Calculations on a MoPt2-type VPt2(110) slab (Immm) (8.9 Å film) with DFT (PBEsol) yield a density of states within about 0.2 eV of the Fermi level of 1.189 states/eV per atom.
Calculations on the (110) surface of B2 RuTi (Pm-3m) (8.6 Å film) with r2SCAN meta-GGA yield a density of states within about 0.2 eV of the Fermi level of 0.650 states/eV per atom.